First-principles data

NaCdO2 (P4/mmm, no. 123)
functional: PBE
bulk modulus K: 90 GPa

YSc4N5 (R-3m)
functional: SevenNet-0 (machine-learned potential)
bulk modulus K: 190 GPa

Al2TeSe (P63mc, no. 186)
functional: r2SCAN+D3(BJ)
bulk modulus K: 28 GPa

Ni2GeSi (P21/m, no. 11)
functional: MACE-MPA-0 (machine-learned potential)
bulk modulus K: 150 GPa

YSi2TaO8 (I-4m2, no. 119)
functional: PBEsol
bulk modulus K: 215 GPa

LuTlTe2 (R-3m, no. 166)
functional: PBE
bulk modulus K: 32 GPa

Ga9Co2K (P6/mmm, no. 191)
functional: MACE-MPA-0 (machine-learned potential)
bulk modulus K: 58 GPa

Sc7AlN8 (Cmmm)
functional: PET-OMAD-S (machine-learned potential)
bulk modulus K: 200 GPa

HfCoIr2Si4 (Pm)
functional: PET-OMat-S (machine-learned potential)
bulk modulus K: 135 GPa

Zn2HgCdSe4 (P3m1, no. 156)
functional: PBEsol
bulk modulus K: 56 GPa

Zn4Mg3S2Se5 (R3m, no. 160)
functional: PET-OMAD-S (machine-learned potential)
bulk modulus K: 57 GPa

K2TaNbO6 (P4/mmm)
functional: SevenNet-l3i5 (machine-learned potential)
bulk modulus K: 180 GPa